orthorhombic NiCoTa in #74
functional: HSE06
remark: doubtful: the cell and its end members may not have kept one structure
mixing energy relative to TaCo2 and TaNi2 in the Fd-3m structure: 139.9 meV atom⁻¹

rhombohedral NiCo3Ta2 in #166
functional: r2SCAN
remark: doubtful: the cell and its end members may not have kept one structure
mixing energy relative to TaCo2 and TaNi2 in the Fd-3m structure: 37.86 meV atom⁻¹